r2SCAN+rVV10 gives a wurtzite Al0.67Sc0.33N(0001) capacitor with short-circuited Pt(111) electrodes (8 cation planes thick, ordered alloy with zigzag chains of the rarer cation, fcc Pt strained to fit the film, abrupt single-domain model, polarized from bottom to top, with one N moved from the film's outermost layer into the electrode at the top interface, one per 55 Å², neutral cell, planes counted from the interface that the polarization points away from) (remark: not checked against measurements) a mean Bader charge per cation in cation plane 7 of 2.22 e and a mean Bader charge per cation in cation plane 8 of 2.13 e.